Calculated properties

formula & space group & method & remark & calculated Eg [eV] \\
\hline
PbHgSnS3 & P3m1 & N12 & doubtful: the gap is so narrow that the bands may be crossed or inverted & 0.12 \\